Q: What does PBEsol give for Ti2MnIr2CoAl2 [P-4m2]?
A: The E_form is -0.79 eV/atom.

Task: estimate the OFR2 result for CaCdAs [C2/m].
Answer: conduction-band effective mass 0.29 m_e